First-principles data

Within r2SCAN with HSE06 band edges, N on the S site (NS) in Li₂CdSnS₄ in Pmn2₁ (at (0, 0.68, 0.63), Wyckoff 2a) is found to have a trap level Et − Ev (2+/3+) of 0.17 eV, a trap depth Ec − Et (2+/3+) of 2.90 eV, a trap level Et − Ev (−/0) of 1.40 eV and a trap depth Ec − Et (−/0) of 1.66 eV. Within r²SCAN, a neutral Fe vacancy in Sc2FeSi2 in C2/m (Fe-rich) is found to have a formation enthalpy of 1.42 eV. a tellurium(IV) fluoride(103) slab in P2₁2₁2₁ (terminated by half a plane of F over F (out of TeF₃), half a plane of Te₂F₂, TeF₂ (out of TeF₃), 2 F, 2 F, half a plane of F and 2 F) was studied in r2SCAN+rVV10, where its change in distance of the outermost F atoms from the slab midplane on relaxation equals 0.00 angstrom. A randomly substituted solid solution of Al₃.₅Co₀.₅C₃ in R-3m was studied in r²SCAN, where its formation enthalpy equals -0.05 eV per atom.